- Cu5O(PO4)3 (P21/m): DFT (r2SCAN) nearest neighbours (P–O) 1.49 Å, nearest neighbours (Cu–O) 1.84 Å
- Sn2La4Sb (I-42d, No. 122): DFT (r2SCAN) nearest neighbours (La–Sn) 3.24 Å, nearest neighbours (La–Sb) 3.26 Å
- C4HF3N2O (P2_1/c, No. 14): r2SCAN+rVV10 nearest neighbours (H–N) 1.04 Å, nearest neighbours (C–O) 1.24 Å, nearest neighbours (C–N) 1.28 Å, nearest neighbours (C–F) 1.32 Å
- Bi3InRb6 (P2_1/m, No. 11): r2SCAN+rVV10 nearest neighbours (In–Bi) 2.82 Å, nearest neighbours (Rb–Rb) 3.63 Å, nearest neighbours (Rb–Bi) 3.65 Å, nearest neighbours (Rb–In) 3.84 Å
- Na3TlN4O12 (R32, No. 155): DFT (r2SCAN) nearest neighbours (N–O) 1.25 Å, nearest neighbours (Na–O) 2.32 Å, nearest neighbours (Tl–O) 2.77 Å
- Pt5CoFe6 (Immm, No. 71): DFT (r2SCAN) nearest neighbours (Fe–Co) 2.55 Å, nearest neighbours (Fe–Pt) 2.60 Å
- AlZnLaGe2 (P3m1, No. 156): DFT (r2SCAN) nearest neighbours (Zn–Ge) 2.53 Å, nearest neighbours (Al–Ge) 2.54 Å, nearest neighbours (La–Ge) 3.07 Å
- Ti6GaP2 (P-62m): DFT (r2SCAN) nearest neighbours (Ti–Ga) 2.49 Å, nearest neighbours (Ti–P) 2.52 Å
- α-Tl2TeO3 (Pban): r2SCAN+rVV10 nearest neighbours (Te–O) 1.88 Å, nearest neighbours (Tl–O) 2.50 Å
- AuFe4V (F-43m, No. 216): DFT (r2SCAN) nearest neighbours (Fe–Fe) 2.39 Å, nearest neighbours (V–Fe) 2.82 Å, nearest neighbours (Fe–Au) 2.83 Å
- MgYLa2C (P4/mmm, No. 123): DFT (r2SCAN) nearest neighbours (Y–C) 2.46 Å, nearest neighbours (La–C) 2.68 Å, nearest neighbours (La–Mg) 3.64 Å
- Sc3TeCl7 (P3m1, No. 156): r2SCAN+rVV10 nearest neighbours (Sc–Cl) 2.49 Å, nearest neighbours (Sc–Te) 2.80 Å
- WMg2AgO6 (P2_1/c, No. 14): DFT (r2SCAN) nearest neighbours (W–O) 1.88 Å, nearest neighbours (Ag–O) 2.00 Å, nearest neighbours (Mg–O) 2.03 Å
- Bi2Ag2BaO6 (C2/m, No. 12): DFT (r2SCAN) nearest neighbours (Ag–O) 2.05 Å, nearest neighbours (Bi–O) 2.18 Å, nearest neighbours (Ba–O) 2.66 Å
- Na2C6O4Br2·4H2O (P-1, No. 2): r2SCAN+rVV10 nearest neighbours (H–O) 0.97 Å, nearest neighbours (C–O) 1.24 Å, nearest neighbours (C–C) 1.40 Å, nearest neighbours (C–Br) 1.90 Å, nearest neighbours (Na–O) 2.31 Å
- SrNiPdGa5 (Imm2): DFT (r2SCAN) nearest neighbours (Ni–Ga) 2.26 Å, nearest neighbours (Pd–Ga) 2.40 Å, nearest neighbours (Sr–Ga) 3.31 Å